Task: estimate the DFT (r2SCAN) result for SrEuCl2F2 (P4mm).
Answer: electrons per atom (filled shells, F 2p) 5.7 and band centre from the valence band top (filled shells, F 2p) -7.45 eV